r2SCAN + transition-state theory with r2SCAN vibrations run on Pt2Si in I4/mmm, stoichiometric crystal (remark: this method missed its lab check on diffusion in compounds; a lower path may exist) finished: local Arrhenius slope −k_B ∂ln D/∂(1/T) at 300 °C for net-transport, non-tracer D of Pt within the basal plane = 2.43 eV, log10 of the mass-transport (not tracer) diffusion coefficient of Pt in cm²/s at 100 °C in the basal plane = -34.8, log10 of the mass-transport (not tracer) diffusion coefficient of Pt in cm²/s at 300 °C in the basal plane = -23.4, log10 of the mass-transport (not tracer) diffusion coefficient of Pt in cm²/s at 400 °C in the basal plane = -20.2, D_0 of Pt for net transport (not tracer), ⟂ c = 0.01 cm²/s, activation volume for net-transport (non-tracer) diffusion of Pt in the basal plane = 0.76 atomic volumes